Simulation summary

Task: estimate the r2SCAN-D4/SMD//B3LYP-D4 result for the aqueous cleavage of the Si-C bond of Si(OH)3-CH2Cl (a cluster model of a low-k film, as made or after a plasma) by acid hydrolysis with H3O⁺ (3 further explicit waters, etchant at 1 mol/L, direct path with no adduct) (remark: this method missed its lab check; the change with temperature is unreliable; probably too high, as the hydronium must stay beside the bond).
Answer: log10 of the pseudo-first-order Eyring rate constant per bond in s⁻¹ at 80 °C and 1 mol/L etchant -15.4 and log10 of the pseudo-first-order Eyring rate constant per bond in s⁻¹ at 160 °C and 1 mol/L etchant -12.1

Task: estimate the ωB97M-V/C-PCM//B3LYP-D4 result for Si–H bond cleavage in the silicon cluster model SiH(SiH3)2-H by OH⁻ in aqueous solution (1 further explicit water, etchant at 1 mol/L, associative path) (remark: this method missed its lab check; the change with temperature is unreliable; with so few waters the separated reactants lie too high, so the etchant seems too reactive).
Answer: log10 of the pseudo-first-order Eyring rate constant per bond in s⁻¹ at 80 °C and 1 mol/L etchant 7.1

Q: What does LC-ωPBE-D3(BJ)/SMD//B3LYP-D4 give for the Si–N bond-breaking reaction between H2PO4⁻ and a cluster mimicking silicon nitride (Si(NH2)2(OH)-NHSiH3) under aqueous conditions (explicit solvation by 3 further H2O, 1 mol dm⁻³ etchant, by an associative mechanism) (remark: this method missed its lab check; the change with temperature is unreliable; ωB97M-V's Si-N barriers are far below those from measured etch rates)?
A: The log10 of the pseudo-first-order Eyring rate constant per bond in s⁻¹ at 80 °C and 1 mol/L etchant is 6.1 and the log10 of the pseudo-first-order Eyring rate constant per bond in s⁻¹ at 160 °C and 1 mol/L etchant is 5.5.

Q: What does DLPNO-CCSD(T)/CBS//B3LYP-D4 plus ωB97M-V/SMD solvation give for the aqueous cleavage of the Si-O bond of Si(OSiH3)2F-OSiH3 (a cluster model of SiO2) by HF (3 further explicit waters, etchant at 1 mol/L, associative path) (remark: this method missed its lab check; the change with temperature is unreliable)?
A: The log10 of the pseudo-first-order Eyring rate constant per bond in s⁻¹ at 80 °C and 1 mol/L etchant is 3.7.

Q: What does LC-ωPBE-D3(BJ)/SMD//B3LYP-D4 give for the aqueous cleavage of the In-O bond of In(OH)2(H2O)-OSn(OH)3 (a cluster model of an oxide of In, Ga, Zn or Sn, such as IGZO or ITO) by F⁻ (3 additional explicit water molecules, 1 M etchant, pathway in which the metal first binds the incoming group) (remark: this method missed its lab check; the change with temperature is unreliable; the metal has fewer neighbors than in many solids, so may react far more easily than its film; the metal may hold too few waters; ωB97M-V's barriers on metals are below measured ones; forms with a further bridge, which can be much lower, were left out)?
A: The log10 of the pseudo-first-order Eyring rate constant per bond in s⁻¹ at 80 °C and 1 mol/L etchant is 8.1.

Task: estimate the r2SCAN-D4/SMD//B3LYP-D4 result for aqueous-phase Si–O bond scission in the SiO2 cluster model Si(OSiH3)F2-OSiH3 by HF in the presence of acetic acid (with 3 extra water molecules treated explicitly, 1 mol L⁻¹ preassembled etchant, via an associative pathway) (remark: this method missed its lab check; the change with temperature is unreliable).
Answer: log10 of the reaction rate per bond in 1/s from the Eyring equation at 80 °C with the preassociated etchant complex at 1 M 6.0

Q: What does PBE0-D3(BJ)/SMD//B3LYP-D4 give for the aqueous oxidation of the Si-Ge bond of Si(OH)3-GeH3 (a cluster model of SiGe) by peracetic acid (3 further explicit waters, etchant at 1 mol/L, multistep oxidation) (remark: this method missed its lab check; the change with temperature is unreliable; ωB97M-V's barriers for Ge and SiGe are far above those from measured etch rates)?
A: The log10 of the pseudo-first-order Eyring rate constant per bond in s⁻¹ at 80 °C and 1 mol/L etchant is -1.0.

Task: estimate the ωB97M-V/C-PCM//B3LYP-D4 result for the Si–O bond-breaking reaction of the OH⁻ anion with the tin silicate cluster Si(OH)3-OSn(OH)3 in water (explicit solvation by 3 further H2O, 1 mol dm⁻³ etchant, by an associative mechanism) (remark: this method missed its lab check; the change with temperature is unreliable; the metal has fewer neighbors than in many solids, so may react far more easily than its film; the metal may hold too few waters; forms with a further bridge, which can be much lower, were left out).
Answer: log10 of the pseudo-first-order Eyring rate constant per bond in s⁻¹ at 80 °C and 1 mol/L etchant -2.3

Q: What does PBE0-D3(BJ)/SMD//B3LYP-D4 give for the bond-cleaving attack of F⁻ in water on the Ti–N bond of TiF3-NH2 (a model cluster for an oxidized Ti nitride surface) (3 additional explicit water molecules, 1 M etchant, pathway in which the metal first binds the incoming group) (remark: this method missed its lab check; the change with temperature is unreliable; the metal has fewer neighbors than in many solids, so may react far more easily than its film; the metal may hold too few waters; ωB97M-V's barriers on metals are below measured ones)?
A: The log10 of the pseudo-first-order Eyring rate constant per bond in s⁻¹ at 80 °C and 1 mol/L etchant is 7.7.

Q: What does r2SCAN-D4/SMD//B3LYP-D4 give for the aqueous cleavage of the Si-Si bond of SiH(NH2)2-SiH3 (a cluster model of silicon-rich nitride) by HF2⁻ (3 further explicit waters, etchant at 1 mol/L, associative path) (remark: this method missed its lab check; the change with temperature is unreliable; probably overstates the barrier, as another protonated group would leave first)?
A: The log10 of the pseudo-first-order Eyring rate constant per bond in s⁻¹ at 80 °C and 1 mol/L etchant is 4.3.

Q: What does r2SCAN-D4/SMD//B3LYP-D4 give for the aqueous cleavage of the Ga-P bond of Ga(OH)2(H2O)-PH2 (a cluster model of GaP) by water (no further explicit waters, etchant at 1 mol/L, hydrolysis) (remark: this method missed its lab check; the change with temperature is unreliable; the metal has fewer neighbors than in many solids, so may react far more easily than its film; the metal may hold too few waters; ωB97M-V's barriers on metals are below measured ones)?
A: The log10 of the Eyring rate constant per bond (s⁻¹) in pure water at 80 °C is 2.8 and the log10 of the Eyring rate constant per bond (s⁻¹) in pure water at 160 °C is 3.7.

Task: estimate the LC-ωPBE-D3(BJ)/SMD//B3LYP-D4 result for the aqueous cleavage of the Si-N bond of Si(OSiH3)2(OH)-NHSiH3 (a cluster model of silicon oxynitride) by water (3 further explicit waters, in pure water, associative path) (remark: this method missed its lab check; the change with temperature is unreliable; ωB97M-V's Si-N barriers are far below those from measured etch rates).
Answer: log10 of the Eyring rate constant per bond (s⁻¹) in pure water at 80 °C -0.8 and log10 of the Eyring rate constant per bond (s⁻¹) in pure water at 160 °C -0.2

Q: What does PBE0-D3(BJ)/SMD//B3LYP-D4 give for breaking of the Si–O bond in the SiO2 model compound Si(OH)F2-OSiH3 by HF combined with H3PO4 under aqueous conditions (with 3 extra water molecules treated explicitly, 1 mol L⁻¹ preassembled etchant, via an associative pathway) (remark: this method missed its lab check; the change with temperature is unreliable)?
A: The log10 of the reaction rate per bond in 1/s from the Eyring equation at 80 °C with the preassociated etchant complex at 1 M is 4.7 and the log10 of the reaction rate per bond in 1/s from the Eyring equation at 160 °C with the preassociated etchant complex at 1 M is 4.3.

Q: What does LC-ωPBE-D3(BJ)/SMD//B3LYP-D4 give for the breaking of the Ga-N bond in a cluster model of GaN, Ga(OH)2(H2O)-NH2, on reaction with HCl in the aqueous phase (1 M pre-complexed etchant, +3 explicit H2O, new metal-ligand bond forms first) (remark: this method missed its lab check; the change with temperature is unreliable; the metal has fewer neighbors than in many solids, so may react far more easily than its film; the metal may hold too few waters; ωB97M-V's barriers on metals are below measured ones)?
A: The log10 of the reaction rate per bond in 1/s from the Eyring equation at 80 °C with the preassociated etchant complex at 1 M is 6.4.

Q: What does PBE0-D3(BJ)/SMD//B3LYP-D4 give for the oxidative attack of Br2 on the Ga–As bond of the Ga(OH)2(H2O)–AsH2 cluster model of GaAs in water (with 3 extra water molecules treated explicitly, 1 mol L⁻¹ etchant, oxidation via a multistep mechanism) (remark: this method missed its lab check; the change with temperature is unreliable; rough, as its top isn't a saddle; the metal has fewer neighbors than in many solids, so may react far more easily than its film; the metal may hold too few waters; ωB97M-V's barriers on metals are below measured ones)?
A: The log10 of the pseudo-first-order Eyring rate constant per bond in s⁻¹ at 80 °C and 1 mol/L etchant is 10.5.

Q: What does ωB97M-V/C-PCM//B3LYP-D4 give for the aqueous cleavage of the Si-H bond of Si(OH)-H on an edge of a ten-atom cage cut from silicon and capped with H, as on a (100) face (a cluster model of silicon) by OH⁻ (explicit solvation by 3 further H2O, 1 mol dm⁻³ etchant, by an associative mechanism) (remark: this method missed its lab check; the change with temperature is unreliable)?
A: The log10 of the pseudo-first-order Eyring rate constant per bond in s⁻¹ at 80 °C and 1 mol/L etchant is 3.8.

Task: estimate the r2SCAN-D4/SMD//B3LYP-D4 result for the breaking of the Ga-As bond in a cluster model of GaAs, GaCl2(H2O)-AsH2, on reaction with H3PO4 in the aqueous phase (3 additional explicit water molecules, 1 M etchant, pathway in which the metal first binds the incoming group) (remark: this method missed its lab check; the change with temperature is unreliable; the metal has fewer neighbors than in many solids, so may react far more easily than its film; the metal may hold too few waters; ωB97M-V's barriers on metals are below measured ones).
Answer: log10 of the pseudo-first-order Eyring rate constant per bond in s⁻¹ at 80 °C and 1 mol/L etchant 5.5 and log10 of the pseudo-first-order Eyring rate constant per bond in s⁻¹ at 160 °C and 1 mol/L etchant 5.3

Task: estimate the r2SCAN-D4/SMD//B3LYP-D4 result for the aqueous cleavage of the Zr-O bond of Zr(OH)3-OZr(OH)3 (a cluster model of ZrO2) by HF2⁻ (3 further explicit waters, etchant at 1 mol/L, a path on which the metal first binds the new group) (remark: this method missed its lab check; the change with temperature is unreliable; the metal has fewer neighbors than in many solids, so may react far more easily than its film; the metal may hold too few waters; ωB97M-V's barriers on metals are below measured ones; forms with a further bridge, which can be much lower, were left out).
Answer: log10 of the pseudo-first-order Eyring rate constant per bond in s⁻¹ at 80 °C and 1 mol/L etchant 5.5

Task: estimate the PBE0-D3(BJ)/SMD//B3LYP-D4 result for Si-Ge bond breaking by H2O in the water-solvated SiH(GeH3)(OH)-GeH3 cluster model of SiGe (3 additional explicit water molecules, pure water, direct pathway without an adduct) (remark: this method missed its lab check; the change with temperature is unreliable; ωB97M-V's barriers for Ge and SiGe are far above those from measured etch rates).
Answer: log10 of the Eyring rate constant per bond (s⁻¹) in pure water at 80 °C -0.6 and log10 of the Eyring rate constant per bond (s⁻¹) in pure water at 160 °C 0.3

Task: estimate the r2SCAN-D4/SMD//B3LYP-D4 result for the aqueous cleavage of the Si-O bond of Si(OH)2F-OSi(OH)3 (a cluster model of SiO2) by water (helped by NH4⁺) (explicit solvation by 3 further H2O, 1 mol dm⁻³ etchant, by an associative mechanism) (remark: this method missed its lab check; the change with temperature is unreliable).
Answer: log10 of the pseudo-first-order Eyring rate constant per bond in s⁻¹ at 80 °C and 1 mol/L etchant 3.5

Q: What does ωB97M-V/C-PCM//B3LYP-D4 give for the aqueous cleavage of the Si-N bond of Si(OSiH3)2(NH2)-NHSiH3 (a cluster model of silicon oxynitride) by HF (3 further explicit waters, etchant at 1 mol/L, associative path) (remark: this method missed its lab check; the change with temperature is unreliable; probably overstates the barrier, as another protonated group would leave first; ωB97M-V's Si-N barriers are far below those from measured etch rates)?
A: The log10 of the pseudo-first-order Eyring rate constant per bond in s⁻¹ at 80 °C and 1 mol/L etchant is 4.9.

Q: What does r2SCAN-D4/SMD//B3LYP-D4 give for the aqueous cleavage of the Si-O bond of Si(OH)-O at a corner of the cube Si8O12, whose other corners bear H (a cluster model of SiO2) by OH⁻ (explicit solvation by 3 further H2O, 1 mol dm⁻³ etchant, by an associative mechanism) (remark: this method missed its lab check; the change with temperature is unreliable)?
A: The log10 of the pseudo-first-order Eyring rate constant per bond in s⁻¹ at 80 °C and 1 mol/L etchant is 2.6.

Q: What does PBE0-D3(BJ)/SMD//B3LYP-D4 give for the reaction Sn(CH3)(OH)2-OSn(OH)2CH3 + H2SO4 (aqueous Sn–O cleavage, tin-oxo resist cluster model) (1 M pre-complexed etchant, +3 explicit H2O, new metal-ligand bond forms first) (remark: this method missed its lab check; the change with temperature is unreliable; the metal has fewer neighbors than in many solids, so may react far more easily than its film; the metal may hold too few waters; ωB97M-V's barriers on metals are below measured ones; forms with a further bridge, which can be much lower, were left out)?
A: The log10 of the reaction rate per bond in 1/s from the Eyring equation at 80 °C with the preassociated etchant complex at 1 M is 9.0 and the log10 of the reaction rate per bond in 1/s from the Eyring equation at 160 °C with the preassociated etchant complex at 1 M is 9.6.

Q: What does DLPNO-CCSD(T)/CBS//B3LYP-D4 plus ωB97M-V/SMD solvation give for the aqueous cleavage of the Si-Si bond of Si(BH3⁻)(SiH3)(OH)-SiH3 (a cluster model of silicon with boron) by water (3 additional explicit water molecules, pure water, direct pathway without an adduct) (remark: this method missed its lab check; the change with temperature is unreliable)?
A: The log10 of the Eyring rate constant per bond (s⁻¹) in pure water at 80 °C is -6.9 and the log10 of the Eyring rate constant per bond (s⁻¹) in pure water at 160 °C is -4.7.